DFT results

With LAK on r²SCAN geometries, we obtain for a Ga atom (bonded to 4 O at 1.84 to 1.87 Å) (the higher in coupling of 2 such) in low-density non-crystalline InGaZnO4 (mass density 5.53 g/cm³) (defect-free, melt-quenched sample 4) (remark: such values missed their lab check; a learned potential made the glass; the sign means little, as η is near 1) a ⁷¹Ga quadrupole coupling constant (C_Q) of -10.3 MHz.

Calculations on a Ga atom (bonded to 4 O; 3.95 Å from the defect) at an O vacancy holding one H (charge -1; as H on metal; the missing O was bonded to 3 Ga; nearest metals In at 1.6 Å, Zn at 1.7 Å, In at 2.6 Å, Ga at 2.7 Å and Zn at 3.9 Å) in amorphous indium gallium zinc oxide with an atomic ratio of In:Ga:Zn = 1:2:1 with r²SCAN (remark: such values missed their lab check; a learned potential made the glass; metals trap two of the electrons, and in HSE06 such forms are almost never as stable as charge +1) yield a ⁷¹Ga quadrupole coupling constant (C_Q) of -8.4 MHz and a quadrupolar asymmetry of 0.24.

With r²SCAN, we obtain for a Ga atom (bonded to 5 O; 2.94 Å from the defect) at an O vacancy holding one H (charge -1; as H on metal; the missing O was bonded to 3 Ga; nearest metals Ga at 1.3 Å, Ga at 1.6 Å, Ga at 2.6 Å, Ga at 3.5 Å and Ga at 3.5 Å) in amorphous Ga2O3 (a-Ga2O3) (remark: such values missed their lab check; a learned potential made the glass; metals trap two of the electrons, and in HSE06 such forms are almost never as stable as charge +1) a ⁷¹Ga quadrupole coupling constant (C_Q) of -12.6 MHz and a quadrupolar asymmetry of 0.78.

Calculations on a Ga atom (bonded to 4 O at 1.83 to 1.86 Å) (the higher in coupling of 2 such) in amorphous In-Ga-Zn oxide (In:Ga:Zn = 1:3:2) (defect-free, quenched sample 2) with r²SCAN with semicore states (remark: such values missed their lab check; a learned potential made the glass) yield a ⁷¹Ga quadrupole coupling constant (C_Q) of 21.2 MHz.